Simulation summary

compound & space group & case & functional & remark & formation energy [eV] \\
\hline
rhombohedral Mn2CrGeS6 & R3 & neutral Mn vacancy (site 1 of 2), 30-atom supercell, referenced to the pure elements & r2SCAN meta-GGA & - & 2.7 \\
trigonal ordered HgS0.75Se0.25 & P3m1 & neutral Hg self-interstitial, 48-atom supercell, referenced to the pure elements & HSE06 hybrid DFT & doubtful: it includes the strain energy of another functional's geometry & 1.7 \\
monoclinic Ga6AlP5As2 & Cm & neutral As vacancy (site 2 of 2), 42-atom supercell, referenced to the pure elements & optPBE-vdW & doubtful: it includes the strain energy of another functional's geometry & 2.9 \\
monoclinic Hf4Zr3N8 & C2/m & neutral N vacancy (next to 2 Hf and 3 Zr), 30-atom supercell, referenced to the pure elements & PET-MAD-S 1.6 (machine-learned potential) & - & 3.9 \\
CaMg5Se6 & C2/m & neutral Mg vacancy (site 3 of 3), 36-atom cell, from the pure elements & MACE-MPA-0 (machine-learned potential) & - & 3.3 \\
monoclinic ordered In0.125Al0.875P0.375As0.625 & Cm & neutral P vacancy (next to 2 Al and 2 In), 48-atom supercell, referenced to the pure elements & DFT-LDA & doubtful: it includes the strain energy of another functional's geometry & 3.3 \\
tetragonal VRuMo2O10 & P4 & neutral interstitial B, 28-atom supercell, referenced to the pure elements & DFT (PBEsol) & - & -1.2 \\
monoclinic ordered In0.625Al0.375As & Cm & neutral As vacancy (site 3 of 8), 32-atom supercell, referenced to the pure elements & r2SCAN+D3(BJ) & doubtful: it includes the strain energy of another functional's geometry & 2.6 \\
tetragonal SrFeRhAs2 & I-4m2 & neutral As on the Fe site, 25-atom supercell, referenced to the pure elements & r2SCAN meta-GGA & - & 1.1 \\
trigonal Zr2SnPtSe8 & P3m1 & neutral Se self-interstitial, 36-atom supercell, referenced to the pure elements & rVV10 & - & 1.4 \\
rhombohedral SnZnGe2O6 & R3 & neutral Sn vacancy, 40-atom supercell, referenced to the pure elements & MS-B86bl & doubtful: it includes the strain energy of another functional's geometry & -3.1 \\
monoclinic ordered W0.25Mo0.75S1.75Se0.25 & Cm & neutral Se on the S site (site 7 of 7), 24-atom supercell, referenced to the pure elements & r2SCAN meta-GGA & doubtful: it includes the strain energy of another functional's geometry & 0.5 \\
tetragonal IrRh5S8 & I-4m2 & neutral Rh on the S site (next to 1 Ir and 3 Rh), 28-atom supercell, referenced to the pure elements & PET-OMat-S (machine-learned potential) & - & 2.7 \\
rhombohedral Nb2VWC3 & R3m & neutral Nb on the W site, 28-atom supercell, referenced to the pure elements & rMS-RPBEl & doubtful: it includes the strain energy of another functional's geometry & -1.8 \\
monoclinic ordered In0.75Ga0.25Se0.5S0.5 & Pm & neutral Ga on the In site (next to 1 In, 1 S and 2 Se), 32-atom supercell, referenced to the pure elements & r2SCAN+D3(BJ) & - & -0.1 \\
NaCdSbS3 & C2/c & neutral Cd vacancy (site 1 of 2), 24-atom cell, from the pure elements & AM05 & doubtful: it includes the strain energy of another functional's geometry & 3.2 \\
orthorhombic ordered Mg0.5Cd0.25Zn0.25Te & Amm2 & neutral Cd on the Zn site, 48-atom supercell, referenced to the pure elements & OFR2 & doubtful: it includes the strain energy of another functional's geometry & -0.2 \\
trigonal Sc2AuGa3 & P3m1 & neutral Sc on the Au site, 36-atom supercell, referenced to the pure elements & r2SCAN+SOC & doubtful: it includes the strain energy of another functional's geometry & 2.6 \\
BaAuZn2Ge & I4mm & neutral Ba vacancy, 25-atom cell, from the pure elements & DFT (PBEsol) & - & 3.4 \\
MgCrGaS4 & Imma & neutral Ga-on-Cr antisite, 28-atom cell, from the pure elements & r2SCAN meta-GGA & - & 1.0 \\
orthorhombic Sr5InGe2 & Fmmm & neutral Ge on the In site, 32-atom supercell, referenced to the pure elements & rev-vdW-DF2 & doubtful: it includes the strain energy of another functional's geometry & -0.5 \\
MgCr5S8 & I-4m2 & neutral Mg interstitial, 28-atom cell, from the pure elements & TM & doubtful: it includes the strain energy of another functional's geometry & -1.2 \\
cubic ZrPtPdIn & F-43m & neutral Pt on the In site, 32-atom supercell, referenced to the pure elements & MACE-MPA-0 (machine-learned potential) & - & 0.0 \\
trigonal Sn4PtS10 & P-3m1 & neutral S vacancy (site 2 of 5), 45-atom supercell, referenced to the pure elements & r2SCAN+D3(BJ) & - & 2.0 \\